| Crystal | Space group | Method | Shear modulus [GPa] | Modulus of elasticity [GPa] |
|---|---|---|---|---|
| Ba3BiO5 | #8 | r2SCAN+rVV10 | 30 | 79 |
| half-Heusler TaIrSn | - | r2SCAN meta-GGA | 83.8 | 220 |
| K2V(PO4)2 | #147 | r2SCAN+U | 26 | 68 |
| Ba6Ru3O14 | #143 | r2SCAN meta-GGA | 17 | 45 |
| Nd7ThRu8O24 | #25 | r2SCAN meta-GGA | 86 | 228 |
| CaZn2Sc11S10 | #129 | r2SCAN meta-GGA | 58 | 144 |
| NiPt3 | #164 | r2SCAN meta-GGA | 85 | 229 |
| WMo2Ni3Pd3 | #59 | r2SCAN meta-GGA | 100 | 265 |
| Sc2Hf10Ga4C7Br | R-3m | r2SCAN meta-GGA | 107 | 259 |
| Ti2AsSe2 | R-3m | r2SCAN meta-GGA | 24 | 59 |
| sodium lanthanum disulfide (NaLaS2) | #12 | r2SCAN meta-GGA | 26 | 66 |
| CsLiMg2Te3 | P2221 | r2SCAN+rVV10 | 14 | 34 |